First-principles data

Within r2SCAN meta-GGA, Sc8IrAl2 (space group Immm) is found to have a mean Bader atomic volume of scandium of 14.7 Å^3, a mean Bader atomic volume of iridium of 41.1 Å^3 and a mean Bader atomic volume of aluminum of 39.0 Å^3.

VCsS₃ (space group P1̄, triclinic) was studied in r2SCAN+rVV10, where its mean Bader atomic volume of cesium equals 36.8 Å^3, its mean Bader atomic volume of vanadium equals 9.6 Å^3 and its mean Bader atomic volume of sulfur equals 29.3 Å^3.

Gd2V2O7 (space group C2) was studied in r2SCAN+U, where its mean Bader atomic volume of gadolinium equals 15.4 Å^3, its mean Bader atomic volume of vanadium equals 8.1 Å^3 and its mean Bader atomic volume of oxygen equals 16.7 Å^3.

Within r2SCAN+U+rVV10, FeGeF₄ (space group C2/c, monoclinic) is found to have a mean Bader atomic volume of iron of 10.2 Å^3, a mean Bader atomic volume of germanium of 16.9 Å^3 and a mean Bader atomic volume of fluorine of 14.0 Å^3.

Within r2SCAN meta-GGA, Zn₃PdNi₂Zr₃ (space group P6̄2m, hexagonal) is found to have a mean Bader atomic volume of zirconium of 14.4 Å^3, a mean Bader atomic volume of nickel of 17.8 Å^3, a mean Bader atomic volume of palladium of 19.4 Å^3 and a mean Bader atomic volume of zinc of 15.3 Å^3.

Zn₅Au₃Ti (space group P6₃/mcm, hexagonal) was studied in r2SCAN meta-GGA, where its mean Bader atomic volume of titanium equals 11.2 Å^3, its mean Bader atomic volume of gold equals 21.9 Å^3 and its mean Bader atomic volume of zinc equals 12.6 Å^3.

Within r2SCAN meta-GGA, Rh₂Ta₄N (space group Fd3̄m, cubic) is found to have a mean Bader atomic volume of tantalum of 14.1 Å^3, a mean Bader atomic volume of rhodium of 18.6 Å^3 and a mean Bader atomic volume of nitrogen of 10.3 Å^3.

Within r2SCAN meta-GGA, Sn₄Cu₃O₁₂ (space group Im3̄, cubic) is found to have a mean Bader atomic volume of copper of 9.0 Å^3, a mean Bader atomic volume of tin of 9.9 Å^3 and a mean Bader atomic volume of oxygen of 12.5 Å^3.

V2PtGe (space group P4/mmm) was studied in r2SCAN meta-GGA, where its mean Bader atomic volume of vanadium equals 10.7 Å^3, its mean Bader atomic volume of platinum equals 20.5 Å^3 and its mean Bader atomic volume of germanium equals 15.5 Å^3.

Pd₂Ca₃Ge₄ (space group C2/m, monoclinic) was studied in r2SCAN meta-GGA, where its mean Bader atomic volume of calcium equals 14.0 Å^3, its mean Bader atomic volume of palladium equals 23.6 Å^3 and its mean Bader atomic volume of germanium equals 25.1 Å^3.

Within r2SCAN meta-GGA, CuNiSrSi₂ (space group I4̄m2, tetragonal) is found to have a mean Bader atomic volume of strontium of 16.8 Å^3, a mean Bader atomic volume of nickel of 15.2 Å^3, a mean Bader atomic volume of copper of 14.8 Å^3 and a mean Bader atomic volume of silicon of 18.6 Å^3.

Within r2SCAN meta-GGA, ordered Sr₀.₇₅Ca₀.₂₅O (space group Pm3̄m, cubic) is found to have a mean Bader atomic volume of strontium of 16.5 Å^3, a mean Bader atomic volume of calcium of 13.1 Å^3 and a mean Bader atomic volume of oxygen of 17.2 Å^3.